{"formula": "C14H10ClN3Pt", "sg": "C2/c", "xc": "r²SCAN+rVV10", "shortest C–H distance [Å]": 1.08, "shortest C–N distance [Å]": 1.34, "shortest Pt–N distance [Å]": 1.88, "shortest Pt–Cl distance [Å]": 2.34}